Simulation summary

thermal (plasma-free) ALD of Ru on Ru(101̄1), Ru(chd)(CO)₃ + O₂ chemistry, doses: 10 Pa for 2 s then 100 Pa for 10 s, with 5 s purges, chd: 1,3-cyclohexadiene by a mean-field microkinetic model on rev-vdW-DF2 (worse than guessing on published processes) (remark: this model missed its lab check; the precursor already loosens a ligand as it lands; the model has no sink for the precursor's carbon, so any that stays limits growth; saturation is unsure, as dense layers rebuild the surface; by-products leave only because the model's crowding weakens their binding; unlimited, CVD-like growth from an endless supply of gas) -> net Ru GPC at 200 °C 1700 atoms/nm²